Al2 Cu2 S3 Se1 (C2) was studied in Boltzmann equation in r2SCAN, where its off-diagonal fraction κ_OD/κ_L at 300 K (BTE, r2SCAN) equals 1.90 %, its r2SCAN Boltzmann-transport lattice thermal conductivity anisotropy (highest/lowest direction) at 300 K equals 1.09, its lowest directional κ_L at 300 K (r2SCAN, phonon BTE) equals 5.76 W/mK, its r2SCAN average phonon linewidth-to-frequency ratio at 300 K equals 2.5 % and its mean phonon thermal conductivity at 300 K calculated with the r2SCAN functional equals 6.07 W/mK.
Bi2 O2 S3 Sr2 (C2/m) was studied in Boltzmann equation in r2SCAN, where its off-diagonal fraction κ_OD/κ_L at 300 K (BTE, r2SCAN) equals 15.15 %, its r2SCAN Boltzmann-transport lattice thermal conductivity anisotropy (highest/lowest direction) at 300 K equals 2.86, its κ_lat along the lowest-conductivity axis (T = 300 K, r²SCAN) equals 0.99 W/mK, its average relative linewidth ⟨Γ/ω⟩ at 300 K from the r2SCAN phonon Boltzmann equation equals 3.89 % and its κ_l,avg (300 K, phonon BTE, r2SCAN) equals 1.75 W/mK.
Within Boltzmann equation in r2SCAN, the barium molybdenum oxide Ba3Mo2O9 (R-3c) is found to have an off-diagonal fraction κ_OD/κ_L at 300 K (BTE, r2SCAN) of 38.68 %, a r2SCAN Boltzmann-transport lattice thermal conductivity anisotropy (highest/lowest direction) at 300 K of 1.28, a lowest directional κ_L at 300 K (r2SCAN, phonon BTE) of 1.08 W/mK, an average relative linewidth ⟨Γ/ω⟩ at 300 K from the r2SCAN phonon Boltzmann equation of 6.74 % and a κ_l,avg (300 K, phonon BTE, r2SCAN) of 1.18 W/mK.
AsSe2 (P21) was studied in Boltzmann equation in r2SCAN+rVV10, where its off-diagonal fraction κ_OD/κ_L at 300 K (BTE, r2SCAN) equals 8.00 %, its r2SCAN Boltzmann-transport lattice thermal conductivity anisotropy (highest/lowest direction) at 300 K equals 1.92, its lowest directional κ_L at 300 K (r2SCAN, phonon BTE) equals 0.73 W/mK, its average relative linewidth ⟨Γ/ω⟩ at 300 K from the r2SCAN phonon Boltzmann equation equals 1.50 % and its κ_l,avg (300 K, phonon BTE, r2SCAN) equals 1.05 W/mK.
CdInSbS (R3m) was studied in Boltzmann equation in r2SCAN+rVV10, where its off-diagonal fraction κ_OD/κ_L at 300 K (BTE, r2SCAN) equals 0.89 % and its average relative linewidth ⟨Γ/ω⟩ at 300 K from the r2SCAN phonon Boltzmann equation equals 1.71 %.
GdNbO4 (C2/c) was studied in Boltzmann equation in r2SCAN, where its off-diagonal fraction κ_OD/κ_L at 300 K (BTE, r2SCAN) equals 8.21 % and its average relative linewidth ⟨Γ/ω⟩ at 300 K from the r2SCAN phonon Boltzmann equation equals 2.42 %.
Within Boltzmann equation in r2SCAN+rVV10, Rb2SeS2 (Cmc21) is found to have an off-diagonal fraction κ_OD/κ_L at 300 K (BTE, r2SCAN) of 13.09 %, a r2SCAN Boltzmann-transport lattice thermal conductivity anisotropy (highest/lowest direction) at 300 K of 1.13, a lowest directional κ_L at 300 K (r2SCAN, phonon BTE) of 0.80 W/mK, an average relative linewidth ⟨Γ/ω⟩ at 300 K from the r2SCAN phonon Boltzmann equation of 4.91 % and a κ_l,avg (300 K, phonon BTE, r2SCAN) of 0.84 W/mK.
TlSbO3 (R-3) was studied in Boltzmann equation in r2SCAN+rVV10, where its off-diagonal fraction κ_OD/κ_L at 300 K (BTE, r2SCAN) equals 4.46 %, its r2SCAN Boltzmann-transport lattice thermal conductivity anisotropy (highest/lowest direction) at 300 K equals 6.21, its lowest directional κ_L at 300 K (r2SCAN, phonon BTE) equals 0.76 W/mK, its average relative linewidth ⟨Γ/ω⟩ at 300 K from the r2SCAN phonon Boltzmann equation equals 1.50 % and its ⟨κ_latt⟩ at 300 K (r2SCAN, plus dispersion for layers and chains) equals 3.41 W/mK.
Within Boltzmann equation in r2SCAN, Ca2PbSi3O9 (P-1) is found to have an off-diagonal fraction κ_OD/κ_L at 300 K (BTE, r2SCAN) of 21.49 %, a r2SCAN Boltzmann-transport lattice thermal conductivity anisotropy (highest/lowest direction) at 300 K of 1.55, a lowest directional κ_L at 300 K (r2SCAN, phonon BTE) of 1.53 W/mK, a r2SCAN average phonon linewidth-to-frequency ratio at 300 K of 2.4 % and a κ_l,avg (300 K, phonon BTE, r2SCAN) of 1.86 W/mK.
As1 Cr1 Se3 (C2/m) was studied in Boltzmann equation in r2SCAN+rVV10, where its off-diagonal fraction κ_OD/κ_L at 300 K (BTE, r2SCAN) equals 2.98 % and its mean phonon Γ/ω (r2SCAN+vdW, 300 K) equals 1.2 %.
Within Boltzmann equation in r2SCAN, Er2Sn2O7 (Fd-3m) is found to have an off-diagonal fraction κ_OD/κ_L at 300 K (BTE, r2SCAN) of 17.00 %, a r2SCAN Boltzmann-transport lattice thermal conductivity anisotropy (highest/lowest direction) at 300 K of 1.00, a lowest directional κ_L at 300 K (r2SCAN, phonon BTE) of 3.13 W/mK, a r2SCAN average phonon linewidth-to-frequency ratio at 300 K of 4.2 % and a mean phonon thermal conductivity at 300 K calculated with the r2SCAN functional of 3.13 W/mK.
Within Boltzmann equation in r2SCAN, Ba1 Bi1 Gd1 O6 Sr1 (P-1) is found to have an off-diagonal fraction κ_OD/κ_L at 300 K (BTE, r2SCAN) of 21.58 % and an average relative linewidth ⟨Γ/ω⟩ at 300 K from the r2SCAN phonon Boltzmann equation of 4.02 %.
Within Boltzmann equation in r2SCAN+rVV10, the bismuth aluminum selenide BiAl2Se4 (P4/nnc) is found to have an off-diagonal fraction κ_OD/κ_L at 300 K (BTE, r2SCAN) of 5.06 %, a r2SCAN Boltzmann-transport lattice thermal conductivity anisotropy (highest/lowest direction) at 300 K of 2.00, a lowest directional κ_L at 300 K (r2SCAN, phonon BTE) of 2.45 W/mK, an average relative linewidth ⟨Γ/ω⟩ at 300 K from the r2SCAN phonon Boltzmann equation of 1.11 % and a κ_l,avg (300 K, phonon BTE, r2SCAN) of 3.27 W/mK.
the indium tin sulfide In2SnS (I-42d) was studied in Boltzmann equation in r2SCAN+rVV10, where its off-diagonal fraction κ_OD/κ_L at 300 K (BTE, r2SCAN) equals 2.02 % and its average relative linewidth ⟨Γ/ω⟩ at 300 K from the r2SCAN phonon Boltzmann equation equals 1.78 %.
CaAl2O4-II was studied in Boltzmann equation in r2SCAN, where its off-diagonal fraction κ_OD/κ_L at 300 K (BTE, r2SCAN) equals 32.07 % and its r2SCAN average phonon linewidth-to-frequency ratio at 300 K equals 2.0 %.
Within Boltzmann equation in r2SCAN+rVV10, Cd2 S1 Te1 (P3m1) is found to have an off-diagonal fraction κ_OD/κ_L at 300 K (BTE, r2SCAN) of 1.29 %, a r2SCAN Boltzmann-transport lattice thermal conductivity anisotropy (highest/lowest direction) at 300 K of 1.32, a lowest directional κ_L at 300 K (r2SCAN, phonon BTE) of 3.06 W/mK, an average relative linewidth ⟨Γ/ω⟩ at 300 K from the r2SCAN phonon Boltzmann equation of 2.39 % and a direction-averaged lattice thermal conductivity κ_L at 300 K from dispersion-corrected r2SCAN of 3.72 W/mK.
Within Boltzmann equation in r2SCAN+rVV10, Bi2 Sb2 Se3 Te3 (R3m) is found to have an off-diagonal fraction κ_OD/κ_L at 300 K (BTE, r2SCAN) of 13.69 %, an average relative linewidth ⟨Γ/ω⟩ at 300 K from the r2SCAN phonon Boltzmann equation of 3.74 % and a κ_l,avg (300 K, phonon BTE, r2SCAN) of 1.45 W/mK.
the zirconium telluride ZrTe4 (P4/mcc) was studied in Boltzmann equation in r2SCAN, where its off-diagonal fraction κ_OD/κ_L at 300 K (BTE, r2SCAN) equals 2.01 % and its r2SCAN average phonon linewidth-to-frequency ratio at 300 K equals 1.4 %.
Within Boltzmann equation in r2SCAN, the strontium aluminum oxide Sr3Al2O6 (I4/mmm) is found to have an off-diagonal fraction κ_OD/κ_L at 300 K (BTE, r2SCAN) of 5.47 %, a r2SCAN Boltzmann-transport lattice thermal conductivity anisotropy (highest/lowest direction) at 300 K of 1.62, a lowest directional κ_L at 300 K (r2SCAN, phonon BTE) of 6.32 W/mK, a r2SCAN average phonon linewidth-to-frequency ratio at 300 K of 1.8 % and a mean phonon thermal conductivity at 300 K calculated with the r2SCAN functional of 8.93 W/mK.
the indium aluminum antimonide In2AlSb3 (I-4m2) was studied in Boltzmann equation in r2SCAN+rVV10, where its off-diagonal fraction κ_OD/κ_L at 300 K (BTE, r2SCAN) equals 0.62 %, its r2SCAN Boltzmann-transport lattice thermal conductivity anisotropy (highest/lowest direction) at 300 K equals 1.70, its lowest directional κ_L at 300 K (r2SCAN, phonon BTE) equals 8.02 W/mK, its mean phonon Γ/ω (r2SCAN+vdW, 300 K) equals 0.8 % and its κ_l,avg (300 K, phonon BTE, r2SCAN) equals 11.76 W/mK.
the strontium bismuth scandium oxide Sr2BiScO6 (P21/c) was studied in Boltzmann equation in r2SCAN+rVV10, where its off-diagonal fraction κ_OD/κ_L at 300 K (BTE, r2SCAN) equals 10.94 %, its r2SCAN Boltzmann-transport lattice thermal conductivity anisotropy (highest/lowest direction) at 300 K equals 1.11, its lowest directional κ_L at 300 K (r2SCAN, phonon BTE) equals 3.66 W/mK, its average relative linewidth ⟨Γ/ω⟩ at 300 K from the r2SCAN phonon Boltzmann equation equals 2.69 % and its κ_l,avg (300 K, phonon BTE, r2SCAN) equals 3.83 W/mK.
the yttrium gold telluride Y4AuTe3 (Cmmm) was studied in Boltzmann equation in r2SCAN+rVV10, where its off-diagonal fraction κ_OD/κ_L at 300 K (BTE, r2SCAN) equals 3.34 % and its average relative linewidth ⟨Γ/ω⟩ at 300 K from the r2SCAN phonon Boltzmann equation equals 0.86 %.
the cadmium zinc sulfide CdZn3S4 (P-43m) was studied in Boltzmann equation in r2SCAN, where its off-diagonal fraction κ_OD/κ_L at 300 K (BTE, r2SCAN) equals 1.22 %, its r2SCAN Boltzmann-transport lattice thermal conductivity anisotropy (highest/lowest direction) at 300 K equals 1.00, its lowest directional κ_L at 300 K (r2SCAN, phonon BTE) equals 14.98 W/mK, its average relative linewidth ⟨Γ/ω⟩ at 300 K from the r2SCAN phonon Boltzmann equation equals 1.48 % and its mean phonon thermal conductivity at 300 K calculated with the r2SCAN functional equals 14.98 W/mK.
Within Boltzmann equation in r2SCAN, Ga2 Ge1 Te1 (I-42d) is found to have an off-diagonal fraction κ_OD/κ_L at 300 K (BTE, r2SCAN) of 1.52 %, a r2SCAN Boltzmann-transport lattice thermal conductivity anisotropy (highest/lowest direction) at 300 K of 1.10, a lowest directional κ_L at 300 K (r2SCAN, phonon BTE) of 9.20 W/mK, an average relative linewidth ⟨Γ/ω⟩ at 300 K from the r2SCAN phonon Boltzmann equation of 0.93 % and a κ_l,avg (300 K, phonon BTE, r2SCAN) of 9.80 W/mK.
Al2BiAs (I-42d) was studied in Boltzmann equation in r2SCAN+rVV10, where its off-diagonal fraction κ_OD/κ_L at 300 K (BTE, r2SCAN) equals 0.51 %, its r2SCAN Boltzmann-transport lattice thermal conductivity anisotropy (highest/lowest direction) at 300 K equals 1.18, its lowest directional κ_L at 300 K (r2SCAN, phonon BTE) equals 17.16 W/mK, its average relative linewidth ⟨Γ/ω⟩ at 300 K from the r2SCAN phonon Boltzmann equation equals 0.36 % and its κ_l,avg (300 K, phonon BTE, r2SCAN) equals 19.25 W/mK.
N4 Si1 Sn1 Zn2 (Pmn21) was studied in Boltzmann equation in r2SCAN, where its off-diagonal fraction κ_OD/κ_L at 300 K (BTE, r2SCAN) equals 0.40 %, its r2SCAN Boltzmann-transport lattice thermal conductivity anisotropy (highest/lowest direction) at 300 K equals 1.26, its lowest directional κ_L at 300 K (r2SCAN, phonon BTE) equals 33.26 W/mK, its average relative linewidth ⟨Γ/ω⟩ at 300 K from the r2SCAN phonon Boltzmann equation equals 0.69 % and its mean phonon thermal conductivity at 300 K calculated with the r2SCAN functional equals 38.5 W/mK.
CuInSeS (I212121) was studied in Boltzmann equation in r2SCAN, where its off-diagonal fraction κ_OD/κ_L at 300 K (BTE, r2SCAN) equals 1.69 %, its r2SCAN Boltzmann-transport lattice thermal conductivity anisotropy (highest/lowest direction) at 300 K equals 1.06, its κ_lat along the lowest-conductivity axis (T = 300 K, r²SCAN) equals 6.12 W/mK, its average relative linewidth ⟨Γ/ω⟩ at 300 K from the r2SCAN phonon Boltzmann equation equals 2.88 % and its κ_l,avg (300 K, phonon BTE, r2SCAN) equals 6.32 W/mK.
Within Boltzmann equation in r2SCAN+rVV10, TeSe3O (P1) is found to have an off-diagonal fraction κ_OD/κ_L at 300 K (BTE, r2SCAN) of 25.76 %, a r2SCAN Boltzmann-transport lattice thermal conductivity anisotropy (highest/lowest direction) at 300 K of 1.32, a lowest directional κ_L at 300 K (r2SCAN, phonon BTE) of 0.55 W/mK, an average relative linewidth ⟨Γ/ω⟩ at 300 K from the r2SCAN phonon Boltzmann equation of 7.33 % and a κ_l,avg (300 K, phonon BTE, r2SCAN) of 0.63 W/mK.
half-Heusler TiPtSn (F-43m) was studied in Boltzmann equation in r2SCAN, where its off-diagonal fraction κ_OD/κ_L at 300 K (BTE, r2SCAN) equals 0.42 %, its r2SCAN Boltzmann-transport lattice thermal conductivity anisotropy (highest/lowest direction) at 300 K equals 1.00, its κ_lat along the lowest-conductivity axis (T = 300 K, r²SCAN) equals 18.6 W/mK, its average relative linewidth ⟨Γ/ω⟩ at 300 K from the r2SCAN phonon Boltzmann equation equals 0.55 % and its κ_l,avg (300 K, phonon BTE, r2SCAN) equals 18.57 W/mK.
the bismuth gallium sulfide BiGa2S4 (P4/nnc) was studied in Boltzmann equation in r2SCAN+rVV10, where its off-diagonal fraction κ_OD/κ_L at 300 K (BTE, r2SCAN) equals 4.39 %, its r2SCAN Boltzmann-transport lattice thermal conductivity anisotropy (highest/lowest direction) at 300 K equals 2.17, its lowest directional κ_L at 300 K (r2SCAN, phonon BTE) equals 3.47 W/mK, its average relative linewidth ⟨Γ/ω⟩ at 300 K from the r2SCAN phonon Boltzmann equation equals 1.61 %, its κ_l,avg (300 K, phonon BTE, r2SCAN) equals 4.82 W/mK and its average lattice thermal conductivity at 300 K for a grain size of 20 nm (r2SCAN+rVV10) equals 1.51 W/mK.
Ca1 O3 Te1 (R-3) was studied in Boltzmann equation in r2SCAN, where its off-diagonal fraction κ_OD/κ_L at 300 K (BTE, r2SCAN) equals 22.45 %, its r2SCAN Boltzmann-transport lattice thermal conductivity anisotropy (highest/lowest direction) at 300 K equals 1.17, its lowest directional κ_L at 300 K (r2SCAN, phonon BTE) equals 1.72 W/mK, its average relative linewidth ⟨Γ/ω⟩ at 300 K from the r2SCAN phonon Boltzmann equation equals 3.20 % and its mean phonon thermal conductivity at 300 K calculated with the r2SCAN functional equals 1.82 W/mK.
Within Boltzmann equation in r2SCAN+rVV10, Ag2 In2 S3 Se1 (C2) is found to have an off-diagonal fraction κ_OD/κ_L at 300 K (BTE, r2SCAN) of 22.20 %, a r2SCAN Boltzmann-transport lattice thermal conductivity anisotropy (highest/lowest direction) at 300 K of 1.43, a lowest directional κ_L at 300 K (r2SCAN, phonon BTE) of 0.44 W/mK, an average relative linewidth ⟨Γ/ω⟩ at 300 K from the r2SCAN phonon Boltzmann equation of 4.82 % and a κ_l,avg (300 K, phonon BTE, r2SCAN) of 0.53 W/mK.